compound & space group & case & theory & remark & result \\
\hline
tetragonal Sc2AlN3 & I4/mmm, tetragonal & (001) facet, 6.5 Å thin film & DFT-PBE & - & electron affinity 2.2 eV \\
orthorhombic BaFe2S3 & Cmcm, orthorhombic & - & DFT-PBE & doubtful & density of states within about 0.4 eV of the Fermi level 0.665 states/eV per atom \\
rhombohedral In2SeS & R3m, rhombohedral & - & PET-OMAD-S+D3(BJ) (machine-learned potential) & - & formation energy -0.5 eV/atom \\
cubic Cu2O & Pn-3m, cubic & neutral Li in an interstitial position (Li_i), 24-atom host supercell, O-rich regime & DFT (LDA) & doubtful: it includes the strain energy of another functional's geometry & formation energy -0.1 eV \\